{"compound": "SiO2/Si0.5Ge0.5(001) strained to Si", "system": "Si dangling bond (backed by two Si and one Ge, a centre of the Pb family) with added OH near the interface, distance from interface 1 into the Si0.5Ge0.5: 0.9 Å", "method": "HISS", "remark": "one site in one model; shallow levels aren't counted; a lower structure may be missing; includes a wider rearrangement of the stack", "stable charge state for EF from EV to EC in Si0.5Ge0.5 [e]": 0.00}